{"compound": "amorphous SiO2 with 4.1 OH/nm²", "system": "band of the antisymmetric Mo-Cl stretch of Cl bonded to Mo (mixed with the skeletal bend at Mo bonded to four Cl and two O; skeletal bend at Si bonded to four O; 2 modes per cell) at the reacting site before the step O-H* + O-MoCl4* → (O)2MoCl3* + HCl (earlier: MoCl5 binds at O-H and loses Cl as HCl), A_cell = 1.5 nm²", "method": "PBEsol", "remark": "one small patch, and a learned potential made the glass", "mean length of the stretching bonds [Å]": 2.340}
{"compound": "amorphous In-Ga-Zn oxide (In:Ga:Zn = 1:3:6)", "system": "Zn atom (bonded to 4 O; 3.79 Å from the defect) at interstitial H (charge -1; as a hydroxyl; nearest metals Zn at 2.3 Å, Zn at 2.4 Å, Ga at 2.4 Å, Zn at 2.7 Å and Zn at 2.9 Å)", "method": "HSE06 on r²SCAN geometries", "remark": "such values missed their lab check; a learned potential made the glass; metals trap two of the electrons, and in HSE06 such forms are almost never as stable as charge +1", "quadrupole coupling C_Q of ⁶⁷Zn [MHz]": 23.8}
{"compound": "hydroxylated α-Al2O3(0001), with 15.3 bridging OH per nm²", "system": "band of the bend of OH bonded to two Al (the higher in wavenumber of 2 such; one mode per cell) at the reacting site before the step O-H* + SiH3(NSi2H6) → O-SiH3* + disilazane, 1.4 nm² cell", "method": "rev-vdW-DF2", "remark": "such values missed their lab check in r2SCAN+rVV10", "harmonic wavenumber [cm-1]": 907}
{"compound": "bare (101)-oriented anatase TiO2 substrate", "system": "ordered monolayer of the thiol C11H24S (R-SH → RS* + H*, R = undecyl, H* on a surface anion), 5.17 molecules/nm², 2 per cell", "method": "rev-vdW-DF2", "remark": "this kind of calculation missed its lab check; such changes were mostly too negative; protons moved, so the layer isn't quite the equation's product", "change in work function on coating (the step in the vacuum level, with no band bending) [eV]": -1.40}
{"compound": "W(110) (bare) against a-Si3N4 terminated by NH2 at 4.3 per nm² and NH at 4.3 per nm²", "system": "initial uptake of MoCl5 after the inhibitor 1,3-dimethylimidazol-2-ylidene (100 Pa; a full layer wherever it stays), P_prec = 10 Pa", "method": "transition-state theory on rev-vdW-DF2//r²SCAN+rVV10 (no better than guessing on published processes)", "remark": "this method missed its lab check on sticking probabilities; first steps on ideal surfaces, not a film's selectivity; one patch of a glass that a learned potential made; the limits are for a further step that takes 1 s or no time; the slab has a lower form; this approach missed its lab check on selectivity; uptake on Si3N4 may be too high; uptake on W(110) may be too high", "lower limit of log10 of the uptake rate on W(110) over that on Si3N4 (550 °C)": 0.2, "upper limit of log10 of the uptake rate on W(110) over that on Si3N4 (550 °C)": 1.2}
{"compound": "Re2Al", "space_group": "I4/mmm", "system": "0.2 at.% excess Re", "method": "r²SCAN + dilute-defect thermodynamics", "remark": "this method missed its lab check on diffusion in compounds; the path's top is no true saddle, so the barrier is a little low", "effective activation energy at 300 °C of diffusion by the Re vacancy, formation plus migration (in the basal plane) [eV]": 5.31}
{"compound": "O2 adsorbed on the MeCp-precovered Ir(111) surface (1.9 MeCp/nm²)", "system": "lateral cell area: 1.61 nm²", "method": "optB88-vdW//rev-vdW-DF2", "remark": "the same calculation in rev-vdW-DF2 missed its lab check on clean surfaces; the clean surface's cell may differ in width", "change in adsorption energy from the clean surface (positive if weaker) [eV]": -0.19}
{"compound": "an isolated pair of neutral Cl and Ru atoms", "system": "lowest electronic state found, classical scattering by the repulsive part of the potential, Ru striking Cl at rest, by laboratory energy", "method": "scalar-relativistic r²SCAN", "remark": "not checked against measurements", "nuclear stopping cross section (at 385 eV) [eV Å²]": 551, "nuclear stopping cross section (at 1155 eV) [eV Å²]": 1050, "nuclear stopping cross section (at 3851 eV) [eV Å²]": 1830, "nuclear stopping cross section (at 11553 eV) [eV Å²]": 2670}
{"compound": "wurtzite-type AlN with magnesium substituted on 16.7% and zirconium on 16.7% of the cation sites", "system": "film orientation (0001), +2% biaxial strain, single quasi-random Al32Mg8Zr8N48 supercell, mono-domain", "method": "PBEsol", "remark": "not checked against measurements", "piezoelectric constant e33 [C/m²]": 3.26, "piezoelectric constant e31 [C/m²]": -0.68, "piezoelectric constant e15 [C/m²]": -0.18, "piezoelectric constant e31,f of a clamped film [C/m²]": -3.11}
{"compound": "polar Pca2₁ ZrO2 containing Pb on 3.12% of cation sites together with compensating O-site vacancies on 1.56% of O sites", "system": "fully relaxed, one Zr31PbO63 SQS, uniform switching through the tetragonal P4_2/nmc structure", "method": "r2SCAN", "remark": "the same calculation in r2SCAN+rVV10 missed its lab check; real films switch at far lower fields", "intrinsic coercive field from the path's steepest slope (forward) [MV/cm]": 9.0, "intrinsic coercive field from the path's steepest slope (backward) [MV/cm]": 3.0}
{"compound": "GaN", "system": "Pt-on-Ga substitution (Pt_Ga), charge 0, spin 3/2, about C3v symmetry, nucleus: Ga with 4 N at 1.94 to 1.96 Å, 5.21 Å from the atom with the most spin", "method": "DD-PBE0 on HSE06 geometries", "remark": "the isotropic part lacks core polarization", "isotropic ⁶⁹Ga hyperfine coupling a [MHz]": 2.82, "axial ⁶⁹Ga hyperfine coupling b (A∥ = a + 2b) [MHz]": 0.33}
{"compound": "β-Si3N4", "space_group": "P63/m", "system": "P on Si's site next to interstitial H, charge -1, spin 1/2, about C1 symmetry, nucleus: Si with 4 N at 1.73 to 1.75 Å, 2.91 Å from the atom with the most spin", "method": "HSE06", "remark": "this charge is never the stable one; the isotropic part lacks core polarization", "isotropic ²⁹Si hyperfine coupling a [MHz]": -27.4, "axial ²⁹Si hyperfine coupling b (A∥ = a + 2b) [MHz]": -1.93}
{"compound": "carbon-depositing step CH2C* → CH2* + C* on the (111) face of platinum", "method": "harmonic transition-state theory on r²SCAN+rVV10//rev-vdW-DF2", "remark": "the same calculation in rev-vdW-DF2 missed its lab check on barriers", "log10 of the forward rate constant in s⁻¹ (200 °C)": -8.3, "log10 of the forward rate constant in s⁻¹ (300 °C)": -4.5, "log10 of the forward rate constant in s⁻¹ (400 °C)": -1.9, "log10 of the backward rate constant in s⁻¹ (300 °C, per site at unit coverages)": -0.3}
{"compound": "gas-phase dissociation GaMe3(OH2) → GaMe2(OH2) + CH3", "method": "CCSD(T)//ωB97X-D3(BJ)", "remark": "not checked against measurements", "bond dissociation energy at 0 K [eV]": 3.36}
{"compound": "ZnO", "system": "N in an interstitial position (N_i)", "method": "r2SCAN", "remark": "the spin is unsure; a lower state may be missing", "unpaired electrons (charge +1)": 2, "unpaired electrons (charge 0)": 1, "local moment on the N atom (charge +1, in its PAW sphere) [μB]": 0.81, "local moment on the N atom (charge 0, in its PAW sphere) [μB]": 0.50}
{"compound": "F-terminated Si(100)-(2×1), one F per dimer atom", "system": "etch step (*Ge)2SiF2 → the surface without it + SiF2(g) (SiF2 leaving; once the site has reacted with 1 F2; Ge in place of two of the site's Si neighbours), A = 1.18 nm² per surface cell", "method": "r²SCAN+rVV10", "zero-point correction to the reaction energy (to the separated products) [eV]": -0.11}
{"compound": "AlHMe2 adsorbed on bare W(110)", "system": "coverage 0.88 per nm², reacted: split into AlCH4 (on W) and CH3 (on W), 1 Al-C bond opened", "method": "vdW-DF2", "remark": "the same calculation in r2SCAN+rVV10 missed its lab check; counts from the monomer, though the vapour can be largely dimers; other products may be lower", "reactive adsorption energy from the gas (negative if exothermic) [eV]": -2.08}
{"compound": "gas-phase reaction Ge(iPr)Cl3 → GeHCl3 + propene", "method": "CCSD(T)//PBE0-D3(BJ)", "remark": "not checked against measurements", "activation enthalpy at 298 K (one step) [kJ/mol]": 366.3}
{"compound": "dissociation of SeCl4⁻ into SeCl3 and Cl⁻ in the gas phase", "method": "ωB97M-V//ωB97X-D3(BJ)", "remark": "not checked against measurements", "dissociation energy at 0 K [eV]": 1.87}
{"compound": "YPt2Si2", "space_group": "P4/nmm", "system": "r2SCAN lattice parameters and atomic positions", "method": "PBEsol + Boltzmann transport with a constant relaxation time", "remark": "the same calculation in r2SCAN missed its lab check on Hall coefficients for a constant mean free path", "ordinary weak-field Hall coefficient at 295 K (negative if electron-like) (field along a) [×10⁻¹⁰ m³/C]": 1.16, "ordinary weak-field Hall coefficient at 295 K (negative if electron-like) (field along c) [×10⁻¹⁰ m³/C]": 0.191, "ordinary weak-field Hall coefficient at 295 K (negative if electron-like) (averaged over directions) [×10⁻¹⁰ m³/C]": 0.837}
{"compound": "elementary step CH3CC* + * → CH2CC* + H* on NiSi2(111) with Si termination", "method": "rev-vdW-DF2", "C-H distance in the transition state (breaking bond) [Å]": 1.56, "magnitude of the transition state's imaginary frequency (rigid slab) [cm-1]": 1212, "net Bader charge on the adsorbate in the transition state [e]": -2.07, "zero-point correction to the forward barrier [eV]": -0.17}
{"compound": "the aqueous cleavage of the Si-Cl bond of Si(OH)3-Cl by HF", "system": "3 further explicit waters, etchant at 1 mol/L, direct path with no adduct", "method": "LC-ωPBE-D3(BJ)/SMD//B3LYP-D4", "remark": "this method missed its lab check", "Gibbs energy of the reactant complex relative to the separated reactants (25 °C) [kJ/mol]": 17.5, "Gibbs energy of the transition state relative to the separated reactants (Si-F forms, Si-Cl breaks and 2 H transfers, 25 °C) [kJ/mol]": 49.9, "Gibbs energy of the product complex relative to the separated reactants (25 °C) [kJ/mol]": -25.1}
{"compound": "reaction Rh(hfac)(CO)2(g) + 15/2 H2O2(g) → Rh(s) + 2 CF2O(g) + 5 CO2(g) + 7 H2O(g) + 2 HF(g)", "system": "hfac: hexafluoroacetylacetonate", "method": "rev-vdW-DF2", "remark": "this method missed its lab check, putting depositions too far uphill", "electronic reaction energy [eV]": -24.46, "reaction free energy with each gas at 1 bar (200 °C) [eV]": -29.73, "reaction free energy with each gas at 1 bar (300 °C) [eV]": -30.77, "reaction free energy with each gas at 1 bar (400 °C) [eV]": -31.78}
{"compound": "wet-etch step in which aqueous H3O⁺ hydrolyzes the Si-C bond of a Si(CH2SiH3)2F-CH2SiH3 cluster representing SiC or SiCO", "system": "microsolvated by 3 additional H2O, c(etchant) = 1 mol/L, direct path without an adduct", "method": "PBE0-D3(BJ)/SMD//B3LYP-D4", "remark": "this method missed its lab check; no saddle was found, so a constrained structure stands in for it; probably too high, as the hydronium must stay beside the bond", "Gibbs energy of the second transition state relative to the separated reactants (Si-O forms, Si-C breaks and H transfer, 25 °C) [kJ/mol]": 167.5}
{"compound": "clean Ru(0001) single-crystal surface", "system": "ordered monolayer of the carboxylic acid C3H6O2 (R-COOH → RCOO* + ½ H2, R = ethyl), 3.97 molecules/nm², 1 per cell", "method": "rev-vdW-DF2", "remark": "this kind of calculation missed its lab check; such changes were mostly too negative", "change in work function on coating [eV]": -1.67}
{"compound": "Al_Zn-H complex near the a-Al2O3/a-InGaZn4O7 interface", "system": "d_int = 2.3 Å (in a-InGaZn4O7, from interface #1)", "method": "HSE06", "remark": "one site in one model; not checked against measurements", "passivation reaction energy (negative if exothermic) exchanging atoms with H2 molecules (Fermi level at mid-gap of amorphous InGaZn4O7) [eV]": -1.49}
{"compound": "Mg-doped wurtzite ZnO with Mg on 50% of cation sites, confined to alternate (0001) planes", "system": "unstrained Zn24Mg24O48 supercell", "method": "HSE06", "remark": "not checked against measurements", "electromechanical coupling kt² [%]": 14.4}
{"compound": "post-reactive complex for MoF6 + SiH(NH2)3 → MoHF5 + SiF(NH2)3 (gas phase)", "system": "singlet; second reactant: a molecular model of a hydride on nitride; surface modeled: silicon nitride", "method": "PW6B95-D3(BJ)//ωB97X-D3(BJ)", "remark": "not checked against measurements", "enthalpy at 298 K relative to the separated reactants [kJ/mol]": -148.7}
{"compound": "reduced-density amorphous InGaZnO4 (ρ = 5.24 g cm⁻³)", "system": "Ga atom (neighbours O at 1.80, 1.81, 1.87 and 1.91 Å; nearest metal Zn at 2.81 Å; 4.84 Å from the defect) at an O vacancy holding one H (charge 0; as H on metal; the missing O was bonded to 1 In, 1 Ga and 1 Zn; nearest metals Zn at 2.1 Å, Ga at 2.2 Å, In at 2.3 Å, Zn at 2.8 Å and In at 3.0 Å)", "method": "r2SCAN", "remark": "not checked against measurements; a learned potential made the glass; this method's Ga and In couplings were 30 to 70% too small in two measured radicals; the isotropic part lacks core polarization; this form is never the stable one in HSE06", "isotropic ⁶⁹Ga hyperfine coupling [MHz]": 60.7, "principal ⁶⁹Ga hyperfine value (smallest in size) [MHz]": 57.4, "principal ⁶⁹Ga hyperfine value (middle in size) [MHz]": 57.8, "principal ⁶⁹Ga hyperfine value (largest in size) [MHz]": 67.0}
{"compound": "W2C", "space_group": "P-31m", "system": "Al on W's site, rich limits set by the pure elements or spontaneous vacancies, ignoring other compounds", "method": "PBEsol on r²SCAN geometries", "remark": "not checked against measurements", "solution energy (W-rich, Al from bulk Al) [eV]": 0.25, "solution energy (C-rich, Al from bulk Al) [eV]": 0.14}
{"compound": "4H-SiC", "system": "Y-on-Si substitution (Y_Si), 4H polytype, charge 0, spin 1/2, on the quasi-cubic site of Si, about Cs symmetry, nucleus: C with 4 Si at 1.91 to 1.95 Å and 1 Y at 2.91 Å, 3.2 Å from the atom with the most spin", "method": "r²SCAN on HSE06 geometries", "net spin on the atom (in its Voronoi cell) [electrons]": 0.029}
{"compound": "LaF3 (0001)", "system": "reaction La* + THF(g) → La(THF)* at a top La atom (originally bonded to 9 F), A = 1.33 nm² per surface cell", "method": "r²SCAN+rVV10", "remark": "not checked against measurements", "reaction energy of the ligand's uptake [eV]": -0.95}